DFT results

formula  space group  case  functional  total magnetic moment per atom [μB/atom]
Mo2Rh4CoNi  Ima2  -  DFT-r2SCAN  0.21
(001)-oriented iron monoboride surface  Pnma  7.9 Å film  DFT-PBEsol  0.80